Computed values

Within rev-vdW-DF2//r2SCAN+rVV10, the etch step (*Cl)2(*N)GaCl → the surface without it + GaCl3(g) (GaCl3 leaving; once the site has reacted with 3 Cl2) on unpassivated GaN(10-10) surface (0.99 nm² supercell) (remark: not checked against measurements) is found to have a reaction energy (to the separated products) of 1.82 eV and a desorption energy of the gaseous product of 2.70 eV.
The reaction Si-OH + NH3 → Si-NH2 + H2O of one molecule with one Si-OH bond in amorphous SiO2 containing one OH for every six silicon atoms (simulated as Si36O75H6) (one 1.61 Å bond chosen for a low-energy saddle point, first coordination shell 4 O around the attacked Si and 1 H + 1 Si around the leaving O, whose bond angle is 125°) was studied in transition-state theory on r2SCAN+rVV10 (remark: not checked against measurements; the glass is a bond-switching model; other bonds change too; rough, as the saddle's unstable mode wasn't resolved; no tunnelling or back reaction), where its log10 of the rate per bond in s⁻¹ (in equilibrium with the gas at 1 bar, 400 °C) equals -3.3 and its log10 of the rate per bond in s⁻¹ (in equilibrium with the gas at 1 bar, 900 °C) equals 0.1.
RuAl(110) / TiN(111) (N-terminated) coincidence interface containing interstitial F (Γ = 1/1.64 atoms/nm², 13:21 interface supercell, twisted by 11.3°, TiN lattice strained 1.7% and -1.2%) was studied in GGA-PBEsol (remark: not checked against measurements; an idealized interface, with no sites tried inside the TiN; a lower, rearranged form isn't counted), where its segregation energy from an interstitial site in bulk RuAl (negative if bound) (most stable site) equals -1.87 eV.
Within HSE06 + one-dimensional multiphonon theory, Co_{Si} in Si (total magnetization (μB): 1 for q = 0, 2 for q = -1) (remark: may be a broken-symmetry spin state; from an extrapolated curve; other routes probably dominate; such values missed their lab check badly, and real capture can be far faster) is found to have a direct multiphonon capture cross-section at 150 K (hole capture at charge -1) of 1.2e-20 cm², a direct multiphonon capture cross-section at 450 K (hole capture at charge -1) of 2.7e-17 cm², a direct multiphonon capture coefficient at 300 K (hole capture at charge -1) of 2.5e-11 cm³/s and an activation energy of the capture cross-section near 300 K (hole capture at charge -1) of 0.19 eV.
Within r2SCAN with HSE06 band edges, Zn_{Ge} in zinc-blende GeSi (remark: a charge may not be stable) is found to have a transition level above valence band (-1/-2) of 0.45 eV and a transition level below conduction band (-1/-2) of 0.64 eV.
Within r2SCAN+rVV10, the reaction O-H* + BCl3 → O-BCl2* + HCl (first ligand exchange) on α-Al2O3(0001), hydroxylated, 15.3 bridging OH groups/nm² (surface cell area 1.37 nm²) (remark: other bonds change too) is found to have a zero-point correction to the reaction energy (from the separated reactants to the separated products) of -0.12 eV.
Within transition-state theory on optB88-vdW//r2SCAN+rVV10, the reaction [C2H2N3]* + HfCl4 → Cl* + [C2H2N3]HfCl3 at a full inhibitor layer of 1,2,4-triazole (bound by triazole + OH* → C2H2N3* + H2O; 3.4 per nm²), less one molecule per cell, on amorphous SiO2 with 4.1 OH per nm² (1.45 nm² cell, gas at 10 Pa) (remark: not checked against measurements; one patch of a glass that a learned potential made; the slab has a lower form; with estimated vibrations) is found to have a log10 of the net rate per site in s⁻¹, ignoring competing reactions (150 °C) of -4.6, a log10 of the net rate per site in s⁻¹, ignoring competing reactions (250 °C) of -1.2 and a log10 of the net rate per site in s⁻¹, ignoring competing reactions (350 °C) of -0.2.
the ionizing collision of an electron with a free IrCl3(NH2) molecule producing IrCl2(NH2) + Cl⁺ + 2e was studied in ωB97M-V//ωB97X-D3(BJ) (remark: not checked against measurements), where its thermochemical threshold energy at 0 K equals 15.32 eV.
AlN, layered hexagonal, buckling suppressed by constraint, Y dopant on 16.7% of cation sites (on a wurtzite-phase (0001) template at 0% epitaxial strain, single quasirandom Al40Y8N48 supercell) was studied in LDA (remark: not checked against measurements), where its lattice constant a equals 3.206 Å and its lattice constant c equals 4.576 Å.
Within r2SCAN+rVV10//rev-vdW-DF2, the reaction 3 RhF6(g) + 17 SiH3Cl(g) → Rh3Si4(s) + 9/2 SiF4(g) + 17/2 SiCl2(g) + 51/2 H2(g) (remark: this method missed its lab check, putting depositions too far uphill) is found to have an electronic reaction energy of -38.54 eV, a reaction free energy with each gas at 1 bar (200 °C) of -49.75 eV, a reaction free energy with each gas at 1 bar (300 °C) of -51.83 eV and a reaction free energy with each gas at 1 bar (400 °C) of -53.95 eV.
the gas-phase dissociative ionization e⁻ + AlMe(NiPr2) → AlMe⁺ + NiPr2 + 2 e⁻ was studied in PBE0-D3(BJ)//ωB97X-D3(BJ) (remark: not checked against measurements), where its thermochemical threshold energy at 0 K equals 9.99 eV.
Within TASK on r2SCAN geometries, the F-43m GaAs host with tin incorporated at 1.56% of the gallium lattice positions (3.4×10²⁰ cm⁻³) (periodic dopants in charge state q = 0, undoped lattice parameters from r2SCAN, w/o SOC) (remark: not checked against measurements) is found to have a band velocity relative to the undoped band's (corrected for the array's band folding, at the Fermi surface) of 0.99, a spectral weight kept by the unfolded band (at the Fermi surface) of 97 %, a share of the band on Sn (at the Fermi surface) of 9.2 % and a share of the band on the replaced atom before doping (at the Fermi surface) of 1.0 %.
An O atom (bonded to 1 Ga and 3 Zn; 2.97 Å from the defect) at an O vacancy holding one H (charge -1; as H on metal; the missing O was bonded to 2 Ga and 1 Zn; nearest metals Ga at 1.8 Å, Ga at 1.9 Å, Zn at 2.4 Å, Zn at 3.1 Å and Zn at 3.3 Å) in low-density amorphous InGaZnO4 (5.24 g/cm³) was studied in r²SCAN (remark: not checked against measurements; a learned potential made the glass; metals trap two of the electrons, and in HSE06 such forms are almost never as stable as charge +1; without the cell's charged background, about 0.2 eV higher per unit of positive charge; with the core hole its sign may differ), where its initial-state O 1s binding-energy shift (relative to its element's mean in the defect-free film) equals 0.07 eV and its initial-state O 1s binding-energy shift (relative to the same atom without the defect) equals 0.20 eV.
N_{O} in monoclinic HfO2 (space group P2_1/c) (at the O site with 3 Hf neighbors (average distance 2.08 Å), spin moment 1 μB in the +2 charge state and 0 μB in the +1 charge state, with the +1 charge state in a metastable structure) was studied in DD-r2SCAN (remark: it has rearranged away from the named sites; one charge is never the lowest (negative U); the host also self-traps holes; such values missed their lab check), where its emission width at 0 K (hole capture at charge +1) equals 0.57 eV.
Within rev-vdW-DF2, cyclo[C(C)CHCHCHCH]* + O* → cyclo[C(C)CCHCHCH]* + OH* on Ru(0001) (remark: this method missed its lab check) is found to have an activation barrier from the separately adsorbed reactants of 1.82 eV.
Within r2SCAN + Landauer transport, the fcc Rh Σ5(001) twist GB with S solute (replacing Rh, 1.38 solute atoms per nm²) (remark: this method missed its lab check on pure metals' clean boundaries; may not be converged) is found to have a specific resistance added to the clean boundary's of 0.065 fΩ m², a specific resistance of 0.463 fΩ m², a mean electron reflection probability of 52.4 % and a Landauer conductance per area of 1.133 ×10¹⁵ S/m².
one antimony atom incorporated on the aluminum sublattice of RhAl at 4.3 Å below the Al/Rh-terminated (110) face was studied in r2SCAN+rVV10 on rescaled rev-vdW-DF2 geometries (remark: the same calculation in rev-vdW-DF2 missed its lab check on pure metals), where its substitution energy (Sb taken from gaseous SbH3 minus 3/2 H2, Al returned to solid Al) equals 1.56 eV.
The reaction Si-H + H2O → Si-OH + H2 of one molecule with one Si-H bond in a-SiCN:H (21 at.% H, Si46N32C26H28) (at one 1.49 Å bond picked for a low transition state, with the attacked Si bonded to 1 H, 1 N and 2 C, and the leaving H to 1 Si, in the product) was studied in r2SCAN+rVV10 (remark: the glass is a bond-switching model), where its distance from the attacked Si to the molecule's O equals 1.69 Å.
the aqueous conversion of [Sn(HO2)(OH)3(H2O)2] (octahedral, singlet, ligand bound by 1 O, protonated at O) to [Sn(HO2)(OH)3(H2O)] (trigonal bipyramidal, singlet, ligand bound by 1 O, protonated at O) (balanced by liquid water; ligand, in any protonation state: peroxide) was studied in r2SCAN-D4/SMD//B3LYP-D4 with no outer waters (remark: not checked against measurements), where its standard Gibbs energy change at 25 °C equals 14.8 kJ/mol.
The reaction Ru(PhEt)(Et-chd) → Ru(PhEt)* + Et-chd* (Ru(PhEt)(Et-chd) = (1-ethyl-1,4-cyclohexadiene)(ethylbenzene)ruthenium) on bare W(110) surface (1.13 nm² surface unit cell) was studied in RPBE//r2SCAN+rVV10 (remark: not checked against measurements), where its reaction energy (from the separated reactants to the adsorbed products) equals -2.37 eV.
the gas-phase reaction NbCl4(OSiMe3) → NbCl4 + OSiMe3 was studied in a collision-limit estimate on ωB97M(2)//PBE0-D3(BJ) (remark: not checked against measurements), where its log10 of an upper bound on the high-pressure rate constant in s⁻¹ (200 °C) equals -25.0, its log10 of an upper bound on the high-pressure rate constant in s⁻¹ (300 °C) equals -17.2 and its log10 of an upper bound on the high-pressure rate constant in s⁻¹ (400 °C) equals -11.7.
Si_{N} in AlN (total magnetization (μB): 1 for q = +4, 2 for q = +3) was studied in DD-r2SCAN (remark: it has rearranged away from the named sites; one charge is never the lowest (negative U); an unsure charge correction; one vibration describes it poorly; such values missed their lab check), where its Huang Rhys factor (charge +4, from the geometry of charge +3) equals 27, its effective phonon energy (charge +4, along the +4/+3 configuration coordinate) equals 44 meV, its Huang Rhys factor (charge +3, from the geometry of charge +4) equals 55, its effective phonon energy (charge +3, along the +4/+3 configuration coordinate) equals 35 meV and its emission width at 0 K (electron capture at charge +4) equals 0.47 eV.
An In atom (bonded to 5 O; 2.59 Å from the defect) at interstitial H (charge -1; as a hydroxyl; nearest metals In at 2.6 Å, In at 2.6 Å, In at 2.6 Å, In at 2.7 Å and In at 3.4 Å) in amorphous InGaZnO_x (In/Ga/Zn molar ratio 10/1/1) was studied in r²SCAN (remark: such values missed their lab check, which had only other elements; a learned potential made the glass; it may ionize in a larger cell; metals trap two of the electrons, and in HSE06 such forms are almost never as stable as charge +1), where its quadrupole coupling C_Q of ¹¹⁵In equals 217 MHz and its field-gradient asymmetry η equals 0.37.
the thermal ALD process for RuAl with Ru(CO)5 as the first precursor and Al(C2H5)3 as the second reactant on Al-terminated RuAl(100) (doses: 10 Pa for 2 s then 100 Pa for 10 s, with 5 s purges) was studied in a mean-field microkinetic model on rev-vdW-DF2 (worse than guessing on published processes) (remark: this model missed its lab check; growth from the precursor alone may be false; the model has no sink for the precursor's carbon, so any that stays limits growth; no growth of RuAl, with solid Al2O3 favoured; that may be false, as this functional puts deposition too far uphill; the co-reactant alone keeps depositing its own metal), where its net Al growth per cycle (300 °C) equals 0.0074 atoms/nm² and its net Ru growth per cycle (300 °C) equals 0.00 atoms/nm².